DFT results

When GeSiC (Cm) is calculated with r²SCAN, the a is 11.36 Å, the b lattice parameter is 3.365 Å and the cell parameter along the c axis is 4.927 Å.
When CuC4N6 (P42/mnm) is calculated with vdW-DF-cx, the total magnetic moment per atom is 0.1 μB/atom.
When a neutral S vacancy (V_S) (site 3 of 4) in NbW2MoS8 (Pmm2) (24-atom supercell, referenced to the pure elements) is calculated with MS-B86bl (remark: doubtful: it includes the strain energy of another functional's geometry), the ΔEf is 2.3 eV.
When a (010)-oriented surface of SnSi3 (Imm2) (d_slab = 19.8 Å, hydrogen termination) is calculated with HSE06, the calculated lowest direct bandgap is 0.799 eV.
We ran PBEsol+DMFT on Sc2Co3Al (R-3m) and found that its maximum dynamically screened moment of a d shell in the paramagnetic state is 0.252 Bohr magnetons, its maximum equal-time d-shell moment is 1.429 Bohr magnetons and its quasi-particle mass in units of the bare band mass is 1.368.
When Ru substituting for Al (Ru_Al) in ZnAl2O4 spinel (site fraction 1/8) is calculated with r²SCAN (remark: doubtful), the calculated largest gap near EF is 1.366 eV.
We ran PBEsol on a substitutional P dopant (P_Se) in Se (Pm-3m) (site fraction 1/32) and found that its electronic DOS in a window of about ±0.4 eV centered on the Fermi energy is 0.522 states/eV per atom.
When a (110)-oriented surface of CoPtNi3Al3 (P4mm) (6.0 Å thick) is calculated with r2SCAN+rVV10, the calculated band gap Eg is 0.0 eV.
When a (110)-oriented surface of RhZnSb (F-43m) (8.6 Å thick) is calculated with r²SCAN, the vacuum work function is 4.6 eV.
We ran r²SCAN on Ti2MoCr3 (P4/mmm) (remark: doubtful: a missing or small moment may come from starting with too little spin, or none) and found that its a is 3.005 Å, its cell parameter along the c axis is 9.067 Å, its volumetric mass density is 7.053 g/cc, its average nearest-neighbor distance is 2.590 Å and its average distance d_avg from Mo to the 8 nearest atoms is 2.578 Å.
When a neutral O interstitial in CsAu3S2 (P-3m1) (36-atom cell) is calculated with r²SCAN, the largest displacement of a host atom is 0.796 Å.
When Pd substituting for Pt (Pd_Pt) in Ir2Pt (I4/mmm) (site fraction 1/9) is calculated with HSE06, the electronic DOS in a window of about ±0.4 eV centered on the Fermi energy is 0.888 states/eV per atom.